Simulation summary

| crystal | symmetry | method | long-wavelength refractive index | ε∞ | refractive index at 589 nm | Δn(λ → ∞) | refractive-index anisotropy at 589 nm | Abbe no. |
|---|---|---|---|---|---|---|---|---|
| BaVTeO6 | P-31c | r2SCAN shifted to the HSE06 gap | 1.91 | 3.63 | 1.95 | 0.100 | 0.125 | 24 |